Simulation summary

crystal  space group  case  functional  remark  IP [eV]  observed
In3 P2 Sb1 (11-20)  No. 156  film 8.6 angstroms in thickness  GGA-PBEsol  -  4.94  -
ordered GaTe0.5Se0.5  No. 156  two-dimensional structure, N = 2 layers  PBEsol+D3(BJ)  doubtful  4.82  -
ordered InSe0.5S0.5  No. 160  two-dimensional structure, thickness 1 layer  PBE+D3(BJ)  doubtful  6.31  -
chalcopyrite-type LiPN2 (110)  -  film 4.8 angstroms in thickness  HSE06@PBE  -  6.62  -
Mg1 O2 Sn1 (010)  No. 11  film 3.5 angstroms in thickness  GGA-PBEsol  -  4.77  -
As2 Ga1 In2 N1 (100)  No. 44  film 7.7 angstroms in thickness  GGA-PBEsol  -  4.96  -
orthorhombic tridymite (silica)  No. 20  (110) face, film 8.7 angstroms in thickness  HSE06@PBE  -  9.64  SiO2 (amorphous): ionisation energy 9.4 eV
Si3H  -  sheet, with Br for the outermost H  GGA-PBEsol  -  5.29  -